Computed values

HfVAl intermetallic in Cmcm / r2SCAN / Drude plasma energy ħΩ_p: 2.66 eV / vF,rms: 2.85 ×10⁵ m/s / resistivity–mean free path product (ρλ): 21.5 ×10⁻¹⁶ Ω m² / lowest plasma frequency ωp: 1.95 eV / max. plasma freq.: 3.11 eV / ρ × λ (best axis): 16.5 ×10⁻¹⁶ Ω m²
V6O13 (hexavanadium tridecaoxide) in C2/m / r²SCAN+U / hyperbolic window width: 0.41 eV / mean interband ε″ (800–2500 nm): 3.9
TiNbMnRu intermetallic in P4mm / r2SCAN / ρλ figure of merit along the worst transport axis: 22.9 ×10⁻¹⁶ Ω m²
potassium strontium ruthenium oxide (K3Sr2RuO6) in C2/m / HSE06 / calculated band gap: 3.06 eV